DFT results

HgZrF6 (mercury zirconium fluoride) (space group P-31c); GGA-PBEsol; V/N: 17.1 Å³ per atom
IrO3 (space group R-3c), +2% biaxial strain in the (11-20) plane; DFT-LDA; computed bandgap: 0.00 eV
Ba2MgMoO6 (space group Fm-3m); LAK; average electron effective mass: 1.16 m0
YMn2C2 (yttrium manganese carbide) (space group I4/mmm), ferromagnetically ordered; PBEsol+SOC; electronic density of states near the Fermi level (within about 0.4 eV): 0.798 states/eV per atom; highest spin moment of any atom: 0.592 μB; maximum on-site orbital magnetic moment (absolute value): 0.004 μB
Cs2CrF4 (cesium chromium fluoride) (space group I4/mmm); HSE (remark: not the ground state); highest spin moment of any atom: 3.342 μB
Ta-Ir-Ga compound TaIr3Ga2 (space group P4/mmm), P = 5 GPa; GGA-PBEsol (remark: doubtful); elastic stiffness coefficient c11: 485.9 GPa
Cu2O (space group P42/mnm); GGA-PBEsol; electronic density of states near the Fermi level (within about 0.2 eV): 0.136 states/eV per atom
Hf-Mn-Co compound Hf5Mn4Co (space group P4/mmm), at the lattice parameters of Hf5Ru4Co; HSE; electronic density of states near the Fermi level (within about 0.2 eV): 0.482 states/eV per atom; spin polarization near EF: 0.66 %; highest spin moment of any atom: 4.148 μB